Q: What does r2SCAN+rVV10 give for tricarbonyl(trimethylenemethane)ruthenium adsorbed on a full inhibitor layer of acetic acid (bound by AcOH → C2H3O2* + H*; 3.2 per nm²) on bare C54-TiSi2(001) (1.57 nm² cell) (remark: not checked against measurements; the slab has a lower form)?
A: The molecular adsorption energy (negative if bound) is -0.75 eV.

Q: What does PBE0-D3(BJ)//ωB97X-D3(BJ) give for the Hf(OH)2 + O⁺ + 2e⁻ channel in the electron ionization of gas-phase HfO(OH)2 (remark: not checked against measurements)?
A: The thermochemical threshold at 0 K is 20.73 eV.

Task: estimate the r2SCAN on r2SCAN+rVV10 geometries result for an I atom (bonded to Al of the surface; one of 2 alike) of reacted SiH2I2 (split into SiH (on O), H (on Al) and 2 × I (on Al)) on bare α-Al2O3(0001) (coverage 0.73 per nm²) (remark: other products may be lower).
Answer: ground-state partial charge on I from Bader analysis -0.76 e, Bader atomic charge q(I) in the core-hole final state, hole charge counted 0.07 e and ΔN_Bader of the adsorbate (core-hole state minus ground state, overestimates charge transfer) 0.16

Task: estimate the r2SCAN with spin–orbit coupling result for LaNi (space group Cmcm) (at the r2SCAN equilibrium geometry, lattice constants ordered a < c < b).
Answer: v_F (Fermi-surface average) 4.78 ×10⁵ m/s

Q: What does PBEsol give for the Σ49 (9-14)[11-2] symmetric tilt grain boundary in fcc Ir (remark: not checked against measurements; the work of separation may be too high; may not be converged)?
A: The work of separation is 4.94 J m-2.

Task: estimate the HSE06 on r2SCAN geometries result for an O atom (bonded to 2 In and 1 Zn; to 2 In, 1 Ga and 1 Zn without the defect; 2.40 Å from the defect) at an O vacancy holding two H (charge 0; as two H on metals; the missing O was bonded to 2 In and 2 Ga; nearest metals Ga at 1.7 Å, Ga at 2.2 Å, In at 2.4 Å, In at 2.4 Å and Zn at 3.6 Å) in amorphous phase of In-Ga-Zn-O with 4:2:3 cation stoichiometry (remark: such values missed their lab check; a learned potential made the glass).
Answer: ¹⁷O quadrupole coupling C_Q (eQV_zz/h) 4.34 MHz

Task: estimate the PBE0-D3(BJ) result for the gas-phase reaction GaMe2(OtBu) → GaMe2(OH) + Me2C=CH2 (remark: not checked against measurements).
Answer: H_TS − H_reactants at 298 K, single step 243.2 kJ/mol and molar entropy of activation for one step at 298 K and 1 bar 14 J/(mol K)

Q: What does r2SCAN+rVV10 give for a free-standing (001) slab of polar orthorhombic (Pca21) Hf0.5Zr0.5O2 with 3 cation layers (P_s along c, interleaved Hf and Zr atomic layers, nothing adsorbed) (remark: this method missed its lab check; it may have no barrier to the lower form; only metastable)?
A: The relaxation of the metal-layer spacing d_1,2 compared with the bulk crystal (first layer on the positive side of the polarization) is -3.2 % and the relaxation of the metal-layer spacing d_2,3 compared with the bulk crystal (first layer on the positive side of the polarization) is -0.5 %.

Task: estimate the transition-state theory on ωB97M-V//r2SCAN+rVV10 result for the reaction O-H* + Ru(tmm)(CO)3 → O-Ru(CO)3(tmm·H)* (Ru(tmm)(CO)3 = tricarbonyl(trimethylenemethane)ruthenium) at a full inhibitor layer of butyl(dimethylamino)dimethylsilane (bound by SiMe2(nBu)(NMe2) + H* → SiC6H15* + C2H7N; 2.1 per nm²), less one molecule per cell, on amorphous SiO2 surface with an OH density of 4.1 nm⁻² (1.45 nm² surface unit cell, gas-phase pressure of 10 Pa) (remark: not checked against measurements; from a constrained structure, not a true saddle; one patch of a glass that a learned potential made; the slab has a lower form; with estimated vibrations).
Answer: Arrhenius activation energy of the reaction from the adsorbed state at 250 °C 1.37 eV, log10 of the rate constant from the adsorbed state in s⁻¹ at 250 °C -1.3, log10(k_rev/s⁻¹) at 250 °C -0.8 and log10 of the forward rate per site in s⁻¹ at 250 °C, ignoring the reverse reaction -8.6

Task: estimate the ωB97M-V/SMD//B3LYP-D4 with no outer waters result for the aqueous conversion of [Co(C3H3O4)(H2O)5]⁺ (octahedral, quartet, ligand bound by 1 carboxyl O, protonated at carboxyl O) to [Co(C3H3O4)(H2O)4]⁺ (octahedral, quartet, ligand bound by 2 carboxyl O, protonated at carboxyl O) (balanced by liquid water; ligand, in any protonation state: malonate) (remark: not checked against measurements).
Answer: change in standard Gibbs free energy at 25 °C 2.7 kJ/mol

Task: estimate the LDA result for vacancy-compensated Ba-doped ZrO2 (monoclinic, P21/c) with 6.25% Ba on cation sites and 3.12% vacancies on O sites (σ = 0, single SQS configuration, Zr30Ba2O62) (remark: not checked against measurements).
Answer: calculated E_gap (counting any defect levels) 3.7 eV

Task: estimate the PBE0-D3(BJ) result for the gas-phase reaction Se(OtBu)2 → Se(OH)(OtBu) + Me2C=CH2.
Answer: imaginary frequency of the transition state (absolute value) 1168 cm^-1, C···H separation in the TS structure for the bond undergoing scission 1.270 Å, O···C separation in the TS structure for the bond undergoing scission 2.239 Å and d_TS(O-H), forming bond 1.368 Å

Q: What does transition-state theory on RPBE//r2SCAN+rVV10 give for the reaction MoF6 → MoF5* + F* (dissociative adsorption) on uncovered Rh(111) surface (surface cell area 0.99 nm²) (remark: r2SCAN+rVV10 missed its lab check on barriers; its electronic state is in doubt; r2SCAN+rVV10's magnetism here may be an artefact)?
A: The log rate (base 10, s⁻¹ per free site) with the gas at 1 Torr as the initial state, at 400 °C is -8.0.

Q: What does r2SCAN+rVV10 give for ruthenium cluster (n = 5) on a bare AlN(10-10) substrate (most favorable adsorption geometry found, cluster unreacted with the surface) (remark: this method missed its lab check; a larger cell may hold a lower, longer shape)?
A: The E_b = [n E_adatom/slab − E_cluster/slab − (n − 1) E_slab]/n is 1.51 eV, the ΔE for detaching one adatom to infinite separation on the surface is 2.16 eV, the energy per atom relative to the bulk metal is 2.13 eV, the cohesive energy per atom of the adsorbed cluster, including its bonding to the surface, vs. free atoms (positive = bound) is 4.54 eV and the dissociation energy into adsorbed 3-atom and 2-atom clusters is 2.20 eV.

Q: What does DD-RSH-CAM give for Er at the Sn position in tetragonal rutile SnO2 (remark: a lower state may be missing; the carriers may be the host's own; a charge may not be stable; the host's gap may be too wide; this method missed its lab check; 4f levels left out)?
A: The (0/+) charge transition level above the VBM is 0.79 eV and the (0/+) charge transition level below the CBM is 3.35 eV.

Q: What does optB88-vdW//r2SCAN+rVV10 give for the reaction Ru(tmm)(CO)3 → Ru(tmm)(CO)2* + CO (Ru(tmm)(CO)3 = tricarbonyl(trimethylenemethane)ruthenium) at a full inhibitor layer of trimethoxy(propyl)silane (bound by Si(nPr)(OMe)3 + H* → SiC5H13O2* + CH4O; 2.0 per nm²) on amorphous WO3 surface bearing 4.1 OH groups per square nanometer, a model of the native oxide on W metal (1.46 nm² surface unit cell) (remark: not checked against measurements; one patch of a glass that a learned potential made)?
A: The final-state energy with products adsorbed, relative to reactants at infinite separation is 1.20 eV and the ΔE_rxn (separated reactants → separated products) is 1.21 eV.